crystal	space group	method	calculated minimum vertical gap between the valence and conduction bands [eV]	calculated Eg (with SOC) [eV]
Cs4GeS4	No. 137	HSE	3.67	3.61